Simulation summary

tetragonal BaAu₄ZnIn [I-4m2, #119] was studied in GAM, where its near-Fermi-level density of states (DOS, window half-width ≈ 0.2 eV) equals 0.383 states/eV per atom.
tetragonal NbRuRhAl [P4mm, #99] was studied in LAK, where its near-Fermi-level density of states (DOS, window half-width ≈ 0.2 eV) equals 0.574 states/eV per atom and its Fermi-surface average of vF equals 4.365 10⁵ m/s.
Within rVV10, trigonal Hf₂ZrSe₄Te₂ [P3m1, #156] (at 3 GPa) is found to have a near-Fermi-level density of states (DOS, window half-width ≈ 0.2 eV) of 0.246 states/eV per atom.
CuIrNi2Al4 [Pmm2] was studied in r2SCAN (remark: doubtful: the k-mesh, or the interpolation on it, may be too coarse), where its near-Fermi-level density of states (DOS, window half-width ≈ 0.2 eV) equals 0.271 states/eV per atom.
Si3C [C2/m] (+1.5% biaxial strain in the (001) plane) was studied in PBEsol, where its near-Fermi-level density of states (DOS, window half-width ≈ 0.2 eV) equals 0.275 states/eV per atom.
monoclinic HfIn [P2₁/m, #11] (on the lattice of NbIn) was studied in MS2, where its near-Fermi-level density of states (DOS, window half-width ≈ 0.2 eV) equals 0.810 states/eV per atom and its Fermi-surface average of vF equals 3.357 10⁵ m/s.
hexagonal La₂Cu₂SbP [P-6m2, #187] (on the lattice of La2Pt2SbP) was studied in HISS, where its near-Fermi-level density of states (DOS, window half-width ≈ 0.2 eV) equals 0.735 states/eV per atom.
tetragonal Y₂Ag₃ [I4/mmm, #139] was studied in LDA, where its near-Fermi-level density of states (DOS, window half-width ≈ 0.2 eV) equals 0.650 states/eV per atom.